DFT results

1. WMoS2Se2 in Pm, +3% uniaxial strain along [100]: GFN1-xTB (tight binding) energy relative to the unstrained cell 7.419 meV/atom, uniaxial stress, positive in tension 4.271 GPa
2. cristobalite-type boron arsenate in I4̄, #82, (110) biaxial strain, ε∥ = +1.5%, ε⊥ = 0: GGA-PBEsol energy relative to the unstrained cell 1.751 meV/atom, mean in-plane stress, positive in tension 2.063 GPa